{"compound": "Zn2HfGeO6", "space_group": "R3", "method": "HSEsol", "remark": "doubtful: it includes the strain energy of another functional's geometry", "energy of mixing from ZnGeO3 and ZnHfO3 in the R-3 structure [meV/atom]": 32.91}